{"formula": "HfTiNb2", "sg": "F-43m, #216", "xc": "r²SCAN", "formation energy [eV/atom]": 0.1}